DFT-PBEsol predicts that LaMn2Si2C (P4/mmm) (AFM, alternating (100) planes) has a volume of 13.6 Å³ per atom.
MACE-MPA-0 (machine-learned potential) predicts that Y3Co2Pb3 (C2/m) has a volume of 23.9 Å³ per atom.
PET-OMat-S (machine-learned potential) gives BaTeWO6 (P3) a volume of 17.2 Å³ per atom.
AK13 gives Sc2NbVO8 (I-4m2) a hole mass (harmonic mean over directions) of 3.728 m_e.
DFT-PBEsol predicts that MgCu2-type ZrFe2 (biaxially strained by -1% in the (001) plane) has a calculated band gap of 0.00 eV.
DFT-HSE06 predicts that La2AgAuO4 (P-1) (ε_[010] = +2%, uniaxial) has a lattice constant a of 3.833 Å, a lattice constant b of 4.528 Å, a lattice constant c of 8.519 Å, a density of 7.274 g/cm³, a mean distance to the nearest neighbour of 2.238 Å and a shortest distance from O to its first shell of neighbours of 2.021 Å.
DFT-PBEsol gives ZrTa2CrC4 (R3m) a magnetic moment of 0.20 μB per atom.
MACE-MPA-0 (machine-learned potential) predicts that LaCo2Zn2 (I4/mmm) (remark: without LO-TO splitting) has a highest zone-center phonon of 243 cm⁻¹.